Calculated properties

Formula, Case, Functional, Remark, Result
bare (0001) face of cobalt, "reaction MoO2Cl2 → MoOCl2* + O* at a full inhibitor layer of (dimethylamino)trimethylsilane (bound by SiMe3(NMe2) → SiC5H14N* + ½ H2; 2.0 per nm²), A = 1.47 nm², P = 10 Pa", transition-state theory on rev-vdW-DF2//r2SCAN+rVV10, "not checked against measurements; its electronic state is in doubt; the product can fall back, so it assumes a further step that takes 1 s; with estimated vibrations", "log10 of the site-normalized net reaction rate in s⁻¹ at 250 °C, with competing channels neglected -7.6; log10 of the site-normalized net reaction rate in s⁻¹ at 400 °C, with competing channels neglected -5.9; log10 of the site-normalized net reaction rate in s⁻¹ at 550 °C, with competing channels neglected -4.9"
bare (0001) face of ruthenium, "reaction Ru(tmm)(CO)3 → Ru(tmm)(CO)2* + CO* (Ru(tmm)(CO)3 = tricarbonyl(trimethylenemethane)ruthenium) at a full inhibitor layer of benzotriazole (bound by benzotriazole → C6H5N3*; 1.9 per nm²), less one molecule per cell,, A = 1.57 nm², P = 10 Pa", transition-state theory on r2SCAN+rVV10, "not checked against measurements; the product can fall back, so it assumes a further step that takes 1 s; with estimated vibrations", "log10 of the site-normalized net reaction rate in s⁻¹ at 150 °C, with competing channels neglected 2.6; log10 of the site-normalized net reaction rate in s⁻¹ at 250 °C, with competing channels neglected 2.1; log10 of the site-normalized net reaction rate in s⁻¹ at 350 °C, with competing channels neglected 1.8"
"TiN(111), with a full layer of O in the places of the next N, and H on one O in three", "reaction O-H* + Ru(tmm)(CO)3 → O-Ru(CO)3(tmm·H)* (Ru(tmm)(CO)3 = tricarbonyl(trimethylenemethane)ruthenium) at a full inhibitor layer of trimethoxy(propyl)silane (bound by Si(nPr)(OMe)3 + H* → SiC5H13O2* + CH4O; 1.8 per nm²), 1.62 nm² cell, gas at 10 Pa", transition-state theory on optB88-vdW//r2SCAN+rVV10, "not checked against measurements; from a constrained structure, not a true saddle; the product can fall back, so it assumes a further step that takes 1 s; with estimated vibrations", "log10 of the site-normalized net reaction rate in s⁻¹ at 150 °C, with competing channels neglected -20.9; log10 of the site-normalized net reaction rate in s⁻¹ at 250 °C, with competing channels neglected -19.6; log10 of the site-normalized net reaction rate in s⁻¹ at 350 °C, with competing channels neglected -18.6"
a-HfO₂ with an OH site density of 6.7 sites/nm², "reaction O-[C4H12NSi]* + Hf(MeCp)2Me(OMe) → O-Hf(MeCp)2(OMe)* + [C4H12NSi]Me (Hf(MeCp)2Me(OMe) = methoxo(methyl)bis(methylcyclopentadienyl)hafnium) at a full inhibitor layer of bis(dimethylamino)dimethylsilane (bound by SiMe2(NMe2)2 + H* → SiC4H12N* + C2H7N; 1.7 per nm²), less one molecule per cell,, A = 1.19 nm², P = 10 Pa", transition-state theory on r2SCAN+rVV10, not checked against measurements; an unconfirmed saddle; one patch of a glass that a learned potential made; other bonds change too; with estimated vibrations, "log10 of the site-normalized net reaction rate in s⁻¹ at 150 °C, with competing channels neglected -25.5; log10 of the site-normalized net reaction rate in s⁻¹ at 250 °C, with competing channels neglected -21.0; log10 of the site-normalized net reaction rate in s⁻¹ at 350 °C, with competing channels neglected -18.5"
bare (110) face of tungsten, "reaction Hf(OtBu)4 → Hf(OtBu)3* + OtBu* (Hf(OtBu)4 = tetrakis(tert-butoxo)hafnium) at a full inhibitor layer of ethanol (bound by EtOH → C2H5O* + ½ H2; 6.7 per nm²), A = 1.48 nm², P = 10 Pa", transition-state theory on optB88-vdW//r2SCAN+rVV10, "not checked against measurements; from a constrained structure, not a true saddle; the final products' energy is unknown; with estimated vibrations", "log10 of the site-normalized net reaction rate in s⁻¹ at 150 °C, with competing channels neglected -79.7; log10 of the site-normalized net reaction rate in s⁻¹ at 250 °C, with competing channels neglected -65.9; log10 of the site-normalized net reaction rate in s⁻¹ at 350 °C, with competing channels neglected -56.5"
"AlN(0001) fully covered by NH₂ and NH₃ in a 3:1 ratio, one per top Al site", "reaction NH2* + BuSH → SBu* + NH3 (BuSH = butanethiol), A = 1.00 nm², P = 10 Pa", transition-state theory on rev-vdW-DF2//r2SCAN+rVV10, this method missed its lab check on sticking probabilities; the polar slab has an unscreened field; the saddle may be that of another motion, "log10 of the site-normalized net reaction rate in s⁻¹ at 150 °C, with competing channels neglected -18.1; log10 of the site-normalized net reaction rate in s⁻¹ at 250 °C, with competing channels neglected -14.7; log10 of the site-normalized net reaction rate in s⁻¹ at 350 °C, with competing channels neglected -12.3; log10 of the site-normalized net reaction rate in s⁻¹ at 450 °C, with competing channels neglected -10.6"
"amorphous SiO₂ with a methylated surface, used as a model of SiOCH, having 2.8 Si-CH₃ and 1.4 OH per square nanometer", "reaction [C2H3O2]* + Ta(NMe2)5 → NMe2* + [C2H3O2]Ta(NMe2)4 (Ta(NMe2)5 = pentakis(dimethylamido)tantalum) at a full inhibitor layer of acetic acid (bound by AcOH + OH* → C2H3O2* + H2O; 0.7 per nm²), A = 1.45 nm², P = 10 Pa", transition-state theory on r2SCAN+rVV10, not checked against measurements; one patch of a glass that a learned potential made; the slab may have a lower form; with estimated vibrations, "log10 of the site-normalized net reaction rate in s⁻¹ at 150 °C, with competing channels neglected -19.7; log10 of the site-normalized net reaction rate in s⁻¹ at 250 °C, with competing channels neglected -16.3; log10 of the site-normalized net reaction rate in s⁻¹ at 350 °C, with competing channels neglected -14.0"
amorphous Si3N4 with 4.3 NH2 and 4.3 NH per nm², "reaction N-H* + Si(nPr)(OMe)3 → N-Si(nPr)(OMe)2* + MeOH (Si(nPr)(OMe)3 = trimethoxy(propyl)silane), 1.16 nm² cell, gas at 10 Pa", transition-state theory on HSE06-D3(BJ)//r2SCAN+rVV10, r2SCAN+rVV10 missed its lab check on sticking probabilities; its edge-sharing tetrahedra may be unusually reactive; one patch of a glass that a learned potential made; the slab has a lower form, "log10 of the site-normalized net reaction rate in s⁻¹ at 150 °C, with competing channels neglected -9.7; log10 of the site-normalized net reaction rate in s⁻¹ at 250 °C, with competing channels neglected -8.7; log10 of the site-normalized net reaction rate in s⁻¹ at 350 °C, with competing channels neglected -8.0; log10 of the site-normalized net reaction rate in s⁻¹ at 450 °C, with competing channels neglected -7.5"